DFT results

rev-vdW-DF2 gives the band of the symmetric Si-O stretch of O bonded to two Si (mixed with the symmetric Si-O stretch of O bonded to C and Si; skeletal bend at Si bonded to four O; one mode per cell) at the reacting site after the step O-H* + Si(nPr)(OMe)3 → O-Si(OMe)3* + C3H8 on α-cristobalite SiO2(101) with 4.9 single silanols per nm² (1.6 nm² cell) (remark: such values missed their lab check in r2SCAN+rVV10; the product may have lower forms) a harmonic vibrational frequency of 756 cm-1.